Computed values

Crystal  System  Method  Remark  Ru 3d5/2 BE shift from the substrate signal [eV]
bare RuAl(110) surface  surface Ru atom (bonded to H, 6 Al and 4 Ru, and to Si of the adsorbate; 0.2 Å above the adsorbate-free surface's top heavy atom) beside reacted SiH(NMe2)3 (split into C6H18N3Si (on Ru) and H (on Ru)), coverage 1.00 per nm²  RPBE ΔSCF on r²SCAN+rVV10 geometries  its lab check passed, but had no case like this; other products may be lower  0.28